DFT results

Calculations on Co migration by the vacancy mechanism in MnP-type NiSi (Pnma) (path: the lowest for long-range travel along one line, on Ni's site, paired with a vacancy of Ni) with DFT (r2SCAN) (remark: a rival form or path lies close; not checked against measurements) yield a lowest principal value of the migration dipole tensor, P_saddle − ⟨P_ground⟩ with the ground state averaged over its orientations (positive when it dilates the lattice) of -1.5 eV, a ΔP2 (ΔP1 ≤ ΔP2 ≤ ΔP3), principal values of the saddle-point elastic dipole minus the orientation-averaged ground-state dipole, positive = expansive of 2.1 eV and a largest principal value of the saddle-point elastic dipole tensor relative to the orientationally averaged ground-state dipole tensor (positive for lattice expansion) of 12.3 eV.
Calculations on Pt migration by the interstitial mechanism in beta-Ga2O3 (C2/m) (path: the lowest for long-range travel along one line, charge +2) with DFT-PBEsol (remark: a rival form or path lies close; not checked against measurements) yield a lowest principal value of the migration dipole tensor, P_saddle − ⟨P_ground⟩ with the ground state averaged over its orientations (positive when it dilates the lattice) of -8.2 eV, a ΔP2 (ΔP1 ≤ ΔP2 ≤ ΔP3), principal values of the saddle-point elastic dipole minus the orientation-averaged ground-state dipole, positive = expansive of 2.6 eV and a largest principal value of the saddle-point elastic dipole tensor relative to the orientationally averaged ground-state dipole tensor (positive for lattice expansion) of 6.9 eV.
With hybrid DFT (HSE06), we obtain for interstitial Cr diffusion in aluminum nitride (path: the lowest for long-range travel within one plane, charge 0) (remark: a change of spin could lower the barrier; the supercell may bias an open shell's anisotropy; not checked against measurements) a lowest principal value of the migration dipole tensor, P_saddle − ⟨P_ground⟩ with the ground state averaged over its orientations (positive when it dilates the lattice) of 2.7 eV, a ΔP2 (ΔP1 ≤ ΔP2 ≤ ΔP3), principal values of the saddle-point elastic dipole minus the orientation-averaged ground-state dipole, positive = expansive of 6.8 eV and a largest principal value of the saddle-point elastic dipole tensor relative to the orientationally averaged ground-state dipole tensor (positive for lattice expansion) of 26.5 eV.
Calculations on Ga-vacancy-assisted migration of Ga-site Al in gallium(III) arsenide (path: the lowest for long-range travel, charge -3) with DFT (r2SCAN) (remark: a rival form or path lies close; this method missed its lab check) yield a lowest principal value of the migration dipole tensor, P_saddle − ⟨P_ground⟩ with the ground state averaged over its orientations (positive when it dilates the lattice) of -3.3 eV, a ΔP2 (ΔP1 ≤ ΔP2 ≤ ΔP3), principal values of the saddle-point elastic dipole minus the orientation-averaged ground-state dipole, positive = expansive of -0.3 eV and a largest principal value of the saddle-point elastic dipole tensor relative to the orientationally averaged ground-state dipole tensor (positive for lattice expansion) of 5.2 eV.
With hybrid DFT (HSE06), we obtain for S migration by the interstitial mechanism in InGaZnO4 (P2/m) (with its cations ordered, path: the lowest for long-range travel along one line, charge 0) (remark: a rival form or path lies close; not checked against measurements) a lowest principal value of the migration dipole tensor, P_saddle − ⟨P_ground⟩ with the ground state averaged over its orientations (positive when it dilates the lattice) of -10.3 eV, a ΔP2 (ΔP1 ≤ ΔP2 ≤ ΔP3), principal values of the saddle-point elastic dipole minus the orientation-averaged ground-state dipole, positive = expansive of 3.0 eV and a largest principal value of the saddle-point elastic dipole tensor relative to the orientationally averaged ground-state dipole tensor (positive for lattice expansion) of 10.8 eV.
With DFT (r2SCAN), we obtain for interstitial P diffusion in sinoite (disilicon dinitride oxide) (path: the lowest for long-range travel along one line, charge -1) (remark: not checked against measurements) a lowest principal value of the migration dipole tensor, P_saddle − ⟨P_ground⟩ with the ground state averaged over its orientations (positive when it dilates the lattice) of -7.9 eV, a ΔP2 (ΔP1 ≤ ΔP2 ≤ ΔP3), principal values of the saddle-point elastic dipole minus the orientation-averaged ground-state dipole, positive = expansive of -5.3 eV and a largest principal value of the saddle-point elastic dipole tensor relative to the orientationally averaged ground-state dipole tensor (positive for lattice expansion) of 0.0 eV.
With DFT-PBEsol, we obtain for As migration by the interstitial mechanism in monoclinic HfO2 (P21/c) (path: the lowest for long-range travel along one line, charge +3) (remark: not checked against measurements) a lowest principal value of the migration dipole tensor, P_saddle − ⟨P_ground⟩ with the ground state averaged over its orientations (positive when it dilates the lattice) of 1.4 eV, a ΔP2 (ΔP1 ≤ ΔP2 ≤ ΔP3), principal values of the saddle-point elastic dipole minus the orientation-averaged ground-state dipole, positive = expansive of 4.8 eV and a largest principal value of the saddle-point elastic dipole tensor relative to the orientationally averaged ground-state dipole tensor (positive for lattice expansion) of 9.3 eV.
With DFT-PBEsol, we obtain for O-vacancy-assisted migration of O-site Cl in rutile stannic oxide (P42/mnm, tetragonal) (path: the lowest for long-range travel, charge +3) (remark: a rival form or path lies close; not checked against measurements) a lowest principal value of the migration dipole tensor, P_saddle − ⟨P_ground⟩ with the ground state averaged over its orientations (positive when it dilates the lattice) of -16.1 eV, a ΔP2 (ΔP1 ≤ ΔP2 ≤ ΔP3), principal values of the saddle-point elastic dipole minus the orientation-averaged ground-state dipole, positive = expansive of 4.3 eV and a largest principal value of the saddle-point elastic dipole tensor relative to the orientationally averaged ground-state dipole tensor (positive for lattice expansion) of 15.9 eV.
Calculations on C-vacancy-assisted migration of C-site B in carbon (Fd-3m, cubic) (path: the lowest for long-range travel, charge -1) with DFT-PBEsol (remark: the same calculation in r2SCAN missed its lab check) yield a lowest principal value of the migration dipole tensor, P_saddle − ⟨P_ground⟩ with the ground state averaged over its orientations (positive when it dilates the lattice) of -25.9 eV, a ΔP2 (ΔP1 ≤ ΔP2 ≤ ΔP3), principal values of the saddle-point elastic dipole minus the orientation-averaged ground-state dipole, positive = expansive of 8.2 eV and a largest principal value of the saddle-point elastic dipole tensor relative to the orientationally averaged ground-state dipole tensor (positive for lattice expansion) of 12.2 eV.
With DFT-PBEsol, we obtain for interstitial Zn diffusion in silicon (path: the lowest for long-range travel, charge +2) (remark: the same calculation in r2SCAN missed its lab check) a lowest principal value of the migration dipole tensor, P_saddle − ⟨P_ground⟩ with the ground state averaged over its orientations (positive when it dilates the lattice) of 0.9 eV, a ΔP2 (ΔP1 ≤ ΔP2 ≤ ΔP3), principal values of the saddle-point elastic dipole minus the orientation-averaged ground-state dipole, positive = expansive of 2.7 eV and a largest principal value of the saddle-point elastic dipole tensor relative to the orientationally averaged ground-state dipole tensor (positive for lattice expansion) of 2.7 eV.
With DFT-PBEsol, we obtain for Ti-vacancy-assisted migration of Ti-site Au in C54 titanium disilicide (path: the lowest for long-range travel along one line) (remark: a rival form or path lies close; not checked against measurements) a lowest principal value of the migration dipole tensor, P_saddle − ⟨P_ground⟩ with the ground state averaged over its orientations (positive when it dilates the lattice) of -0.7 eV, a ΔP2 (ΔP1 ≤ ΔP2 ≤ ΔP3), principal values of the saddle-point elastic dipole minus the orientation-averaged ground-state dipole, positive = expansive of 5.9 eV and a largest principal value of the saddle-point elastic dipole tensor relative to the orientationally averaged ground-state dipole tensor (positive for lattice expansion) of 18.3 eV.
Calculations on Mg migration by the vacancy mechanism in bixbyite In2O3 (Ia-3) (path: the lowest for long-range travel, on In's site, paired with a vacancy of In, charge -4) with DFT (r2SCAN) (remark: the pair may not be bound; a rival form or path lies close; not checked against measurements) yield a lowest principal value of the migration dipole tensor, P_saddle − ⟨P_ground⟩ with the ground state averaged over its orientations (positive when it dilates the lattice) of -3.9 eV, a ΔP2 (ΔP1 ≤ ΔP2 ≤ ΔP3), principal values of the saddle-point elastic dipole minus the orientation-averaged ground-state dipole, positive = expansive of 0.2 eV and a largest principal value of the saddle-point elastic dipole tensor relative to the orientationally averaged ground-state dipole tensor (positive for lattice expansion) of 12.5 eV.
Calculations on Mn migration by the interstitial mechanism in anatase TiO2 (I41/amd) (path: the lowest for long-range travel, charge +3) with DFT-PBEsol (remark: the supercell may bias an open shell's anisotropy; not checked against measurements) yield a lowest principal value of the migration dipole tensor, P_saddle − ⟨P_ground⟩ with the ground state averaged over its orientations (positive when it dilates the lattice) of -5.5 eV, a ΔP2 (ΔP1 ≤ ΔP2 ≤ ΔP3), principal values of the saddle-point elastic dipole minus the orientation-averaged ground-state dipole, positive = expansive of 2.6 eV and a largest principal value of the saddle-point elastic dipole tensor relative to the orientationally averaged ground-state dipole tensor (positive for lattice expansion) of 4.8 eV.
With hybrid DFT (HSE06), we obtain for Si-vacancy-assisted migration of Si-site N in 4H-silicon carbide (path: the lowest for long-range travel within one plane, charge -2) (remark: the supercell may bias an open shell's anisotropy; not checked against measurements) a lowest principal value of the migration dipole tensor, P_saddle − ⟨P_ground⟩ with the ground state averaged over its orientations (positive when it dilates the lattice) of -10.2 eV, a ΔP2 (ΔP1 ≤ ΔP2 ≤ ΔP3), principal values of the saddle-point elastic dipole minus the orientation-averaged ground-state dipole, positive = expansive of 12.3 eV and a largest principal value of the saddle-point elastic dipole tensor relative to the orientationally averaged ground-state dipole tensor (positive for lattice expansion) of 31.5 eV.
Calculations on Re migration by the vacancy mechanism in α-Ti (P63/mmc) (path: the lowest for long-range travel within one plane, on Ti's site, paired with a vacancy of Ti) with RPBE (remark: a rival form or path lies close; the same calculation in PBEsol missed its lab check) yield a lowest principal value of the migration dipole tensor, P_saddle − ⟨P_ground⟩ with the ground state averaged over its orientations (positive when it dilates the lattice) of -4.3 eV, a ΔP2 (ΔP1 ≤ ΔP2 ≤ ΔP3), principal values of the saddle-point elastic dipole minus the orientation-averaged ground-state dipole, positive = expansive of -0.9 eV and a largest principal value of the saddle-point elastic dipole tensor relative to the orientationally averaged ground-state dipole tensor (positive for lattice expansion) of 3.9 eV.
Calculations on interstitial C diffusion in hafnon (hafnium orthosilicate) (path: the lowest for long-range travel along one line, charge -2) with hybrid DFT (HSE06) (remark: a rival form or path lies close; not checked against measurements) yield a lowest principal value of the migration dipole tensor, P_saddle − ⟨P_ground⟩ with the ground state averaged over its orientations (positive when it dilates the lattice) of -22.7 eV, a ΔP2 (ΔP1 ≤ ΔP2 ≤ ΔP3), principal values of the saddle-point elastic dipole minus the orientation-averaged ground-state dipole, positive = expansive of -7.8 eV and a largest principal value of the saddle-point elastic dipole tensor relative to the orientationally averaged ground-state dipole tensor (positive for lattice expansion) of -0.1 eV.
With hybrid DFT (HSE06), we obtain for P migration by the interstitial mechanism in cubic BAs (F-43m) (path: the lowest for long-range travel, charge -1) (remark: not checked against measurements) a lowest principal value of the migration dipole tensor, P_saddle − ⟨P_ground⟩ with the ground state averaged over its orientations (positive when it dilates the lattice) of -11.9 eV, a ΔP2 (ΔP1 ≤ ΔP2 ≤ ΔP3), principal values of the saddle-point elastic dipole minus the orientation-averaged ground-state dipole, positive = expansive of 0.8 eV and a largest principal value of the saddle-point elastic dipole tensor relative to the orientationally averaged ground-state dipole tensor (positive for lattice expansion) of 15.4 eV.
With DFT-PBEsol, we obtain for S migration by the vacancy mechanism in wurtzite GaN (P63mc) (path: the lowest for long-range travel within one plane, on N's site, paired with a vacancy of N, charge +2) (remark: the pair may not be bound; a rival form or path lies close; not checked against measurements) a lowest principal value of the migration dipole tensor, P_saddle − ⟨P_ground⟩ with the ground state averaged over its orientations (positive when it dilates the lattice) of -3.6 eV, a ΔP2 (ΔP1 ≤ ΔP2 ≤ ΔP3), principal values of the saddle-point elastic dipole minus the orientation-averaged ground-state dipole, positive = expansive of 0.2 eV and a largest principal value of the saddle-point elastic dipole tensor relative to the orientationally averaged ground-state dipole tensor (positive for lattice expansion) of 12.6 eV.
Calculations on Cu vacancy diffusion in copper (path: a nearest-neighbour hop) with DFT (r2SCAN) (remark: the same calculation in PBEsol missed its lab check) yield a lowest principal value of the migration dipole tensor, P_saddle − ⟨P_ground⟩ with the ground state averaged over its orientations (positive when it dilates the lattice) of -0.4 eV, a ΔP2 (ΔP1 ≤ ΔP2 ≤ ΔP3), principal values of the saddle-point elastic dipole minus the orientation-averaged ground-state dipole, positive = expansive of 0.0 eV and a largest principal value of the saddle-point elastic dipole tensor relative to the orientationally averaged ground-state dipole tensor (positive for lattice expansion) of 5.6 eV.
With DFT (r2SCAN), we obtain for Al-vacancy-assisted migration of Al-site Sn in aluminum (path: the lowest for long-range travel) (remark: the same calculation in PBEsol missed its lab check) a lowest principal value of the migration dipole tensor, P_saddle − ⟨P_ground⟩ with the ground state averaged over its orientations (positive when it dilates the lattice) of -0.5 eV, a ΔP2 (ΔP1 ≤ ΔP2 ≤ ΔP3), principal values of the saddle-point elastic dipole minus the orientation-averaged ground-state dipole, positive = expansive of 2.0 eV and a largest principal value of the saddle-point elastic dipole tensor relative to the orientationally averaged ground-state dipole tensor (positive for lattice expansion) of 5.9 eV.
With hybrid DFT (HSE06), we obtain for In migration by the interstitial mechanism in α-Al2O3 (R-3c) (path: the lowest for long-range travel along one line, charge +1) (remark: a rival form or path lies close; not checked against measurements) a lowest principal value of the migration dipole tensor, P_saddle − ⟨P_ground⟩ with the ground state averaged over its orientations (positive when it dilates the lattice) of -12.9 eV, a ΔP2 (ΔP1 ≤ ΔP2 ≤ ΔP3), principal values of the saddle-point elastic dipole minus the orientation-averaged ground-state dipole, positive = expansive of 4.3 eV and a largest principal value of the saddle-point elastic dipole tensor relative to the orientationally averaged ground-state dipole tensor (positive for lattice expansion) of 22.6 eV.
Calculations on interstitial H diffusion in iridium (path: the lowest for long-range travel) with DFT (r2SCAN) (remark: the same calculation in PBEsol missed its lab check) yield a lowest principal value of the migration dipole tensor, P_saddle − ⟨P_ground⟩ with the ground state averaged over its orientations (positive when it dilates the lattice) of -0.6 eV, a ΔP2 (ΔP1 ≤ ΔP2 ≤ ΔP3), principal values of the saddle-point elastic dipole minus the orientation-averaged ground-state dipole, positive = expansive of 4.5 eV and a largest principal value of the saddle-point elastic dipole tensor relative to the orientationally averaged ground-state dipole tensor (positive for lattice expansion) of 4.5 eV.
With RPBE, we obtain for Mo-vacancy-assisted migration of Mo-site Mn in molybdenum (path: the lowest for long-range travel) (remark: a rival form or path lies close; a doubtful electronic state; the same calculation in PBEsol missed its lab check) a lowest principal value of the migration dipole tensor, P_saddle − ⟨P_ground⟩ with the ground state averaged over its orientations (positive when it dilates the lattice) of -5.1 eV, a ΔP2 (ΔP1 ≤ ΔP2 ≤ ΔP3), principal values of the saddle-point elastic dipole minus the orientation-averaged ground-state dipole, positive = expansive of 0.3 eV and a largest principal value of the saddle-point elastic dipole tensor relative to the orientationally averaged ground-state dipole tensor (positive for lattice expansion) of 1.1 eV.
With DFT-PBEsol, we obtain for Zn-vacancy-assisted migration of Zn-site Ti in zinc(II) oxide (path: the lowest for long-range travel within one plane, charge 0) (remark: a rival form or path lies close; not checked against measurements) a lowest principal value of the migration dipole tensor, P_saddle − ⟨P_ground⟩ with the ground state averaged over its orientations (positive when it dilates the lattice) of -15.5 eV, a ΔP2 (ΔP1 ≤ ΔP2 ≤ ΔP3), principal values of the saddle-point elastic dipole minus the orientation-averaged ground-state dipole, positive = expansive of -5.3 eV and a largest principal value of the saddle-point elastic dipole tensor relative to the orientationally averaged ground-state dipole tensor (positive for lattice expansion) of -4.0 eV.